Within optB88-vdW, Mg3S7SeZn5 [P3m1, No. 156] is found to have a direction-averaged hole mass mh (harmonic mean) of 0.482 m₀.
Within r2SCAN+D3(BJ), Zn3Ga3Te2SeI3 [P31m] is found to have a direction-averaged hole mass mh (harmonic mean) of 0.371 m₀.
Al3AsP2 [Imm2, No. 44] was studied in PET-OMAD-S (machine-learned potential), where its Voigt–Reuss–Hill shear modulus equals 40.04 GPa, its Hill-averaged Young's modulus equals 102.5 GPa, its Poisson's ratio (Voigt–Reuss–Hill average) equals 0.280, its Vickers hardness (empirical model) equals 6.046 GPa, its longitudinal acoustic velocity (polycrystalline average) equals 6.789 km s⁻¹ and its transverse wave speed cT in a polycrystalline solid equals 3.755 km s⁻¹.
Within SevenNet-l3i5 (machine-learned potential), HfAuLi2 [F-43m] (on the lattice of HfAuZn2) is found to have a lowest zone-center optical phonon frequency (negative if imaginary) of 98.56 cm-1.
AlHfNiRu [F-43m, No. 216] was studied in SCAN, where its formation energy per atom equals -0.8 eV per atom.
Within HSE06, Al3AsNP [Imm2, No. 44] (+1% [010] uniaxial strain) is found to have a calculated Eg (direct) of 1.236 eV.
BaP3 [C2/m] was studied in AM05, where its volume equals 24 Å3/atom.
Within r2SCAN, YPt2Li [I4/mmm] (on the lattice of YPt2Cu) is found to have a mean nearest-neighbour (NN) spacing of 2.863 Å and an average of the 12 shortest interatomic distances from the Li site of 2.883 Å.
Within r2SCAN, Ba3Hg2Cd2As4 [P-3m1] (remark: without LO-TO splitting) is found to have a highest Γ-point phonon frequency of 162 cm-1.
Within vdW-DF3-opt1, HfPdIn2 [P4/mmm] is found to have a formation energy per atom of -0.4 eV per atom.
Within PET-OMat-S (machine-learned potential), La2InCuSi2 [P-6m2] is found to have a Voigt–Reuss–Hill shear modulus of 43.50 GPa, a Hill-averaged Young's modulus of 108.5 GPa, a stiffness matrix element C11 of 142.4 GPa, a stiffness matrix element C12 of 50.65 GPa, a stiffness matrix element C13 of 46.33 GPa and a stiffness matrix element C33 of 89.05 GPa.
Within BEEF-vdW, BaO3PbSn [Cc, No. 9] is found to have a volume of 23 Å3/atom.
GePTe3 [R-3, No. 148] was studied in HSE06+D3(BJ), where its volume equals 27 Å3/atom.
Within PBEsol, AgAu2La4Zn5 [Fmm2, No. 42] (remark: doubtful: the cell and its end members may not have kept one structure) is found to have an energy of mixing ΔE_mix (reference states: La2AuAg3 and La2AuZn3, both in space group Pmm2) of -9.238 meV/atom.
Within mBEEF, Cu2HgSe2SnTe2 [C2, No. 5] (remark: doubtful: it includes the strain energy of another functional's geometry) is found to have a formation energy per atom of -0.2 eV per atom.
Within vdW-DF2, AlCuInLiSTe3 [P1, No. 1] is found to have a volume of 30 Å3/atom.
O12WY6 [R-3, No. 148] (-2.4% [0001] uniaxial strain) was studied in DD-RSH-CAM, where its calculated bandgap energy equals 6.0 eV.
Se3SnTeZr [P3m1, No. 156] (constrained to the ZrPtSe3Te lattice) was studied in r2SCAN, where its density of states N(E) averaged over approximately EF ± 0.2 eV equals 0.187 states/eV per atom.
Within PBEsol, NbTaC2 [P4mm] is found to have a density of states N(E) averaged over approximately EF ± 0.4 eV of 0.320 states/eV per atom, a Voigt–Reuss–Hill shear modulus of 223.2 GPa, a Hill-averaged Young's modulus of 546.9 GPa, a stiffness matrix element C11 of 613.2 GPa, a stiffness matrix element C12 of 266.3 GPa and a stiffness matrix element C13 of 118.6 GPa.
Within r2SCAN, AuSr2 [Fm-3m, No. 225] is found to have a compression modulus of 27 GPa.
Within DD-RSH-CAM, β-cristobalite-type GeO2 [I-42d, No. 122] ((001) in-plane biaxial strain of +2%) is found to have a calculated bandgap energy of 8.4 eV. As measured, unstrained GeO2 (amorphous) has an optical gap of 5.63 eV.
rock-salt NZr ([001]–[110] shear strain: +6.75%) was studied in PBEsol, where its density of states N(E) averaged over approximately EF ± 0.2 eV equals 0.312 states/eV per atom, its average Fermi velocity equals 10.25 10⁵ m/s and its shear stress σs equals 8.132 GPa.
Br4Cu2KNa [I222, No. 23] was studied in HSE06, where its volume equals 31 Å3/atom.
Hf5Ta [P-62m, No. 189] was studied in PET-OMat-S (machine-learned potential), where its formation energy per atom equals 0.1 eV per atom.
Hf2In [P63/mmc] was studied in BEEF-vdW, where its volume equals 22 Å3/atom.
HgPt3Al8 [Pm-3m] was studied in r2SCAN+rVV10, where its formation energy per atom equals -0.7 eV per atom.
Within AM05, InSnF5 [Immm] (+0.75% biaxial strain in the (001) plane) is found to have a volume of 21 Å3/atom.
FeIr7 [Fm-3m, No. 225] was studied in PBEsol (remark: not the ground state), where its volume equals 14 Å3/atom.
Within LDA, Be4OSe3 [P-43m, No. 215] (+1% [110] uniaxial strain) is found to have a volume of 14 Å3/atom.
GeIr6Pb5 [R32, No. 155] was studied in PBEsol, where its formation energy per atom equals 0.2 eV per atom.
Within r2SCAN, Fe2Ni2Al [R-3m] is found to have a lowest zone-center optical phonon frequency (negative if imaginary) of 182.2 cm-1.
tetragonal MnN (+3% [110] uniaxial strain) was studied in HSE06, where its density of states N(E) averaged over approximately EF ± 0.4 eV equals 0.202 states/eV per atom, its largest local spin magnetic moment μ_spin equals 3.730 μB and its tension-positive uniaxial stress equals 3.680 GPa. In experiments on unstrained MnN (θ, tetragonally distorted rocksalt, I4/mmm), the ordered moment is 3.3 μB (for Mn, 298 K, neutron powder diffraction).